Calculated properties

Crystal  Space group  System  Theory  Remark  Result
molybdenum cluster containing 4 atoms, supported on titanium(0001)  -  prior to any reaction with the substrate  r2SCAN+rVV10  this method missed its lab check; rests on an intact structure that is metastable against reacting with the surface; the slab's magnetism may be an artefact  energy of the heaped or upright form less the flat-lying form 1.48 eV
N on O's site in amorphous In-Ga-Zn oxide (In:Ga:Zn = 2:1:3)  -  at an O site originally bonded to Zn at 1.88 Å, Zn at 1.92 Å, In at 2.04 Å, Fermi level at the conduction band minimum, against ½N2 and ½O2  DFT-r2SCAN  a learned potential made the glass; not checked against measurements, and a related check on crystals missed; one site in one model; includes a lasting rearrangement of the glass  energy of formation for charge state +1 4.15 eV
decomposition of surface-bound CH<sub>3</sub>CH<sub>2</sub>OH to surface-bound CH<sub>3</sub>CHOH and hydrogen adatom on Mo(110)  -  -  optB88-vdW//rev-vdW-DF2  not checked against measurements  reaction energy E<sub>rxn</sub>, non-interacting separate adsorbates -0.39 eV
Ti<sub>3</sub>B<sub>4</sub>  No. 71  -  DFT-r2SCAN  not checked against measurements  total EPC strength λ 0.226; a-axis transport EPC constant 0.265; λ<sub>tr</sub> (∥ b) 0.248; transport electron-phonon coupling strength λ<sub>tr</sub> for current along c 0.231; ω<sub>log</sub> 45.2 meV